Calculations on tetragonal Al3Fe2Mn (101) (space group P4/mmm) (10.8-Å-thick slab) with PBEsol (remark: doubtful) yield a magnetic moment of 0.63 μB/atom.

Calculations on the (001) surface of Cs2MnSnTe4 (space group Fddd) (19.0 Å film) with PBEsol yield a magnetic moment of 0.62 μB/atom.

Calculations on tetragonal CuCo4 (101) (space group I4/m) (8.9-Å-thick slab) with GAM yield a magnetic moment of 1.47 μB/atom.

With HSE12, we obtain for the (010) surface of MnFe2Co8Ni (space group Cmm2) (10.5 Å film) a magnetic moment of 2.20 μB/atom.